Simulation summary

We ran HSE06-D3(BJ)//r2SCAN+rVV10 on the etch step (*O)SiF3 + HF(g) → *OH + SiF4(g) (HF breaking the last Si-O back bond, with a neighbouring group of the surface as the proton's relay; once the site has reacted with 2 HF) on amorphous SiO2 with 1.4 × 10¹⁴ free OH groups/cm² (at the silicon atom originally bound to fluorine at 1.56, 1.57 and 1.58 Å and to oxygen at 1.59 Å, with the 1.59 Å bond being cleaved, 1.45 nm² slab model) (remark: one patch of a glass that a learned potential made; one site of one small amorphous model; the surface is metastable, as it has a lower form) and found that its calculated band gap of the thin slab before the reaction step, including surface states is 6.79 eV, its energy of the highest occupied state of the initial slab, referenced to vacuum is -8.91 eV, its lowest unoccupied level of the slab relative to the vacuum level before reaction is -2.13 eV, its calculated E_LUMO − E_HOMO of the reacted thin slab (surface states counted, any gas product removed) is 6.78 eV, its E_HOMO − E_vac of the slab (after the step, any gaseous product desorbed) is -8.42 eV and its position of the slab's lowest empty electronic level after the step and loss of any gaseous product (vacuum level set to zero) is -1.63 eV.
We ran HSE06-D3(BJ)//r2SCAN+rVV10 on the reaction O-H* + AlH3(NMe3) → O-AlH2(NMe3)* + H2 (first ligand exchange) on α-Al2O3(0001) bearing 15.3 bridging OH per nm² (hydroxylated) (A_cell = 1.37 nm²) and found that its calculated thin-slab band gap including surface states before the reaction is 5.65 eV, its energy of the slab's highest occupied state with respect to vacuum prior to reaction is -6.32 eV, its slab LUMO energy relative to vacuum before the reaction step is -0.67 eV, its calculated thin-slab band gap with surface states for the product surface after any gaseous product has desorbed is 5.41 eV, its E_HOMO − E_vac of the slab after the reaction step with any gaseous product removed is -5.93 eV and its slab ε_LUMO referenced to the vacuum level (after the step, any evolved gas removed) is -0.51 eV.
When the reaction O-H* + AlMe3 → O-AlMe2* + CH4 (first ligand exchange) on β-Si3N4(0001) with 6.0 OH and 6.0 NH per nm² (1.50 nm² cell) is calculated with HSE06-D3(BJ)//r2SCAN+rVV10 (remark: one edge is a state of the slab's back), the calculated thin-slab band gap including surface states before the reaction is 5.02 eV, the energy of the slab's highest occupied state with respect to vacuum prior to reaction is -7.26 eV, the slab LUMO energy relative to vacuum before the reaction step is -2.24 eV, the calculated HOMO–LUMO gap of the thin slab at the TS (including surface states) is 5.01 eV, the calculated thin-slab band gap with surface states for the product surface after any gaseous product has desorbed is 5.01 eV and the E_HOMO − E_vac of the slab after the reaction step with any gaseous product removed is -6.80 eV.
When the etch step Br2(g) → Br (on a further Ge and a further Ge) + Br (on the site's own Ge), with the surface's Ge-Ge parted, and Ge-F formed (the first reaction of Br2 near the Ge-Ge back bond of (*Ge)2GeF2; once the site has reacted with 1 F2) on F-Ge(100) surface (2×1, 1 F on each dimer atom) (A_cell = 1.28 nm²) is calculated with HSE06-D3(BJ)//r2SCAN+rVV10 (remark: its k-points omit Γ, so the gap may be too wide), the calculated band gap of the thin slab before the reaction step, including surface states is 1.75 eV, the energy of the highest occupied state of the initial slab, referenced to vacuum is -7.62 eV, the lowest unoccupied level of the slab relative to the vacuum level before reaction is -5.87 eV, the calculated HOMO–LUMO gap of the thin slab at the transition state, including surface states is 1.23 eV and the calculated gap between the highest occupied and lowest unoccupied levels of the thin slab with adsorbed products, including surface states is 1.68 eV.
We ran HSE06-D3(BJ)//r2SCAN+rVV10 on the etch step F2(g) → F (on a further Si and a further Si) + F (on the site's neighbour Si), with the surface's Si-Si parted (the first reaction of F2 near the Si-Si dimer bond of (*Si)2(*SiH)SiH; biaxially strained by -2%) on H-Si(100) surface (2×1, 1 H on each dimer atom) (A_cell = 1.14 nm²) (remark: its k-points omit Γ, so the gap may be too wide) and found that its calculated band gap of the thin slab before the reaction step, including surface states is 2.11 eV, its energy of the highest occupied state of the initial slab, referenced to vacuum is -5.29 eV, its lowest unoccupied level of the slab relative to the vacuum level before reaction is -3.18 eV and its calculated gap between the highest occupied and lowest unoccupied levels of the thin slab with adsorbed products, including surface states is 1.56 eV.
We ran HSE06-D3(BJ)//r2SCAN+rVV10 on the etch step (*Ge)(*Si)(*SiF)GeF + F2(g) → (*Si)(*SiF)GeF2 + *GeF (F2 breaking the Ge-Ge back bond) on Si0.5Ge0.5(100)-2×1 with one F saturating the dangling bond of each dimer atom (Ge bound before reaction to one F (1.75 Å), two Si (2.40 and 2.47 Å) and another Ge (2.43 Å), of which the 2.43 Å bond breaks, 1.22 nm² in-plane cell) (remark: its k-points omit Γ, so the gap may be too wide; one random arrangement of the alloy) and found that its calculated band gap of the thin slab before the reaction step, including surface states is 1.83 eV, its energy of the highest occupied state of the initial slab, referenced to vacuum is -7.37 eV, its lowest unoccupied level of the slab relative to the vacuum level before reaction is -5.54 eV, its calculated E_LUMO − E_HOMO of the reacted thin slab (surface states counted, any gas product removed) is 2.01 eV, its E_HOMO − E_vac of the slab (after the step, any gaseous product desorbed) is -7.65 eV and its position of the slab's lowest empty electronic level after the step and loss of any gaseous product (vacuum level set to zero) is -5.63 eV.
When the reaction O-H* + AlMe2Cl → O-AlMeCl* + CH4 (first ligand exchange) on amorphous HfO2 with a surface OH density of 6.7 nm⁻² (A_cell = 1.19 nm²) is calculated with r2SCAN+rVV10 (remark: one patch of a glass that a learned potential made), the calculated thin-slab band gap including surface states before the reaction is 4.26 eV.